DFT results

Experimentally, Ru (hcp, P63/mmc) has a density of 12.2 g/cm³ (293 K). At the PBE level, bcc ruthenium metal shows a lattice constant a of 3.053 Å, a density of 11.79 g/cm³, a mean distance to the nearest neighbour of 2.644 Å and a mean distance from Ru to its 8 nearest neighbours of 2.644 Å.
At the LDA level, WMoS3Se in Cm shows a volume of 18 Å³ per atom.